Computed values

r²SCAN+rVV10 predicts that YPaSe4 (#13) has a ρ_calc of 5.83 g cm⁻³, an energy above the convex hull of competing phases of 14 meV per atom and a cohesion energy of 5.44 eV/atom.

r²SCAN gives LiGe2N3 (#36) a ρ_calc of 4.88 g cm⁻³ and a cohesion energy of 4.33 eV/atom.

r²SCAN+rVV10 predicts that Rb2NiBr5 (P4/mmm) has a ρ_calc of 4.00 g cm⁻³, an energy above the convex hull of competing phases of 50 meV per atom and a cohesion energy of 2.98 eV/atom.

r²SCAN+rVV10 predicts that BaSr2Te4 (Immm) has a ρ_calc of 4.97 g cm⁻³ and a cohesion energy of 3.98 eV/atom.

GGA-PBE gives Li2NiSb (F-43m) a ρ_calc of 5.55 g cm⁻³, an energy above the convex hull of competing phases of 15 meV per atom, a cohesion energy of 3.12 eV/atom and an electronic density of states at the Fermi level N(E_F) of 0.41 per eV per atom.

r²SCAN+rVV10 predicts that BaZnBr4 (#141) has a ρ_calc of 3.96 g cm⁻³, an energy above the convex hull of competing phases of 47 meV per atom and a cohesion energy of 3.38 eV/atom.

r²SCAN gives NiV2Se4 (#12) a ρ_calc of 6.01 g cm⁻³ and an energy above the convex hull of competing phases of 18 meV per atom.

r²SCAN gives Ta10Ir3Si3N2 (#189) a ρ_calc of 15.56 g cm⁻³, an energy above the convex hull of competing phases of 118 meV per atom, a cohesion energy of 7.64 eV/atom and an electronic density of states at the Fermi level N(E_F) of 0.45 per eV per atom.

r²SCAN predicts that BaCrO3 (#166) has a ρ_calc of 6.09 g cm⁻³, a cohesion energy of 5.46 eV/atom and an electronic density of states at the Fermi level N(E_F) of 0.42 per eV per atom.

r²SCAN+rVV10 predicts that AgF2 (C2/m) has a ρ_calc of 6.14 g cm⁻³, an energy above the convex hull of competing phases of 83 meV per atom and a cohesion energy of 2.91 eV/atom. In the lab, AgF2 (orthorhombic, Pbca) shows a density of 5.942 g/cm³.

r²SCAN+rVV10 predicts that CsPbF3 (#167) has a ρ_calc of 6.05 g cm⁻³ and a cohesion energy of 4.04 eV/atom. Experiment gives CsPbF3 (Pm-3m) a density of 6 g/cm³.

r²SCAN gives Rh2UO6 (#136) a ρ_calc of 8.43 g cm⁻³, an energy above the convex hull of competing phases of -43 meV per atom and a cohesion energy of 5.70 eV/atom.

r²SCAN predicts that NbSiSb (#129) has a ρ_calc of 7.35 g cm⁻³, an energy above the convex hull of competing phases of -28 meV per atom, a cohesion energy of 5.01 eV/atom and an electronic density of states at the Fermi level N(E_F) of 0.16 per eV per atom.

r²SCAN gives Y2NiMn5O12 (#71) a ρ_calc of 5.68 g cm⁻³, a cohesion energy of 5.56 eV/atom and an electronic density of states at the Fermi level N(E_F) of 0.13 per eV per atom.

r²SCAN+rVV10 gives PdIF (#29) a ρ_calc of 6.74 g cm⁻³, an energy above the convex hull of competing phases of 60 meV per atom and a cohesion energy of 3.05 eV/atom.

r²SCAN predicts that La2Be3N2 (#65) has a ρ_calc of 5.09 g cm⁻³, a cohesion energy of 5.00 eV/atom and an electronic density of states at the Fermi level N(E_F) of 0.44 per eV per atom.

r²SCAN+D4 gives Hg2OCl (#2) a ρ_calc of 7.89 g cm⁻³. In the lab, Hg2OCl (terlinguaite, C2/c) shows a density of 9.31 g/cm³ (X-ray).

GGA-PBE gives Zr2Ni3Si4 (#64) a ρ_calc of 6.30 g cm⁻³, an energy above the convex hull of competing phases of -3 meV per atom, a cohesion energy of 5.79 eV/atom and an electronic density of states at the Fermi level N(E_F) of 0.40 per eV per atom.

r²SCAN gives AgPN2 (I-42d) a ρ_calc of 6.28 g cm⁻³ and an energy above the convex hull of competing phases of 130 meV per atom.

r²SCAN predicts that NaPd (#187) has a ρ_calc of 6.27 g cm⁻³, an energy above the convex hull of competing phases of 72 meV per atom, a cohesion energy of 2.65 eV/atom and an electronic density of states at the Fermi level N(E_F) of 0.30 per eV per atom.

r²SCAN gives Mn2IrP2 (#137) a ρ_calc of 8.13 g cm⁻³, a cohesion energy of 4.65 eV/atom and an electronic density of states at the Fermi level N(E_F) of 0.406 per eV per atom.

GGA-PBE predicts that TlAg5S4 (#36) has a ρ_calc of 6.63 g cm⁻³, an energy above the convex hull of competing phases of 104 meV per atom, a cohesion energy of 2.71 eV/atom and an electronic density of states at the Fermi level N(E_F) of 0.46 per eV per atom.

r²SCAN gives Ba2Ni2Cl (#187) a ρ_calc of 5.24 g cm⁻³, an energy above the convex hull of competing phases of 23 meV per atom, a cohesion energy of 3.81 eV/atom and an electronic density of states at the Fermi level N(E_F) of 0.28 per eV per atom.

r²SCAN gives CaMnO3 (#167) a ρ_calc of 4.63 g cm⁻³, an energy above the convex hull of competing phases of 13 meV per atom and a cohesion energy of 5.38 eV/atom.